When Ba8MnFe3S16 (space group Pm) is calculated with hybrid DFT (HSE06), the calculated E_gap is 0.00 eV.
When a (010) slab of PtSn4 (space group Ccce) is calculated with DFT (r2SCAN), the specific surface energy is 0.44 J/m2.
When Rb2MgH4 (space group Pnma) is calculated with DFT (r2SCAN), the formation energy from the elements is -0.30 eV per atom.
When CsSc4As2Te3 (space group P-6m2) is calculated with DFT (r2SCAN), the volume per atom is 26.9 A^3/atom.
We ran DFT (r2SCAN) on Sr4AgO6 (space group C2/c) and found that its calculated density is 5.51 g/cm3 and its crystal binding energy relative to isolated atoms is 4.67 eV per atom.
When a (10-10) slab of Pt2SnBi (space group P-6m2) (sites: 1) is calculated with RPA, on RPBE's structures, the RPA adsorption energy of H is -0.35 eV.
We ran the study of doping limits (r2SCAN+rVV10, against HSE06's band edges) on Al16Sb19 (space group R3) and found that its E_pin(p-type) − E_VBM is 0.33 eV, its n-type doping limit (E_CBM − E_F) is 0.15 eV and its lesser of the p-type doping limit above E_V and the n-type doping limit below E_C is 0.15 eV.
When Sr2MgF6 (space group I4/mmm) is calculated with r2SCAN+rVV10, the net magnetic moment μ is 0.00 μ_B/atom.
We ran GW (G0W0@r2SCAN) on Nd6Dy9H4O15F11 (space group Cm) (start: r²SCAN) (remark: 4f levels left out) and found that its calculated E_gap is 6.40 eV.
When Li incorporated on the Mg sublattice in CsLaMgTe2S (space group Cmc21) is calculated with the study of a defect (r2SCAN, along one configuration coordinate), the room-temperature linewidth of the acceptor emission band is 0.44 eV and the total Huang-Rhys (HR) factor of the defect centre is 40.1.
We ran DFT (r2SCAN) on LiSrLa3ZnSb2O12 (space group R3) and found that its calculated density is 6.60 g/cm3, its decomposition energy ΔE_d (compound minus competing phases) is 9 meV per atom and its crystal binding energy relative to isolated atoms is 5.49 eV per atom.
When TlInTeO6 (space group Cmmm) is calculated with hybrid DFT (HSE06), the calculated E_gap is 1.33 eV.